Simulation summary

Within SCAN+rVV10, Cd4FeOTe3Se in P1 is found to have a largest atomic spin magnetic moment of 3.393 μ_B.
Within r2SCAN+rVV10, Ba2Mn2As2O in C2/m is found to have a largest atomic spin magnetic moment of 3.818 μ_B.
Within vdW-DF, the (11-20) facet of NaTl2CrCl6 in P-3m1 (13.8 Å thick layer) is found to have a largest atomic spin magnetic moment of 2.944 μ_B.
Within r2SCAN, the (001) surface of GdNbO4 in I41/a (5.5 Å film) is found to have a largest atomic spin magnetic moment of 6.752 μ_B.
F replacing O (FO) (site 4 of 6) in AlNbO4 in P2 (1 out of 24) was studied in HSE06 (remark: doubtful: differences from other cells or methods may come from unequal k-meshes, smearings or other settings), where its largest atomic spin magnetic moment equals 0.389 μ_B.
Within HSE12s, Nb2MoVS8 in P-6m2 is found to have a largest atomic spin magnetic moment of 1.218 μ_B.
Within PBEsol, Ba3Gd4O9 in R3 is found to have a largest atomic spin magnetic moment of 6.839 μ_B.
Within HSE12s, Bi substituting for Ti (3-fold site) in Ti2Mo2S7Te in P3m1 (1 in 8) is found to have a largest atomic spin magnetic moment of 0.604 μ_B.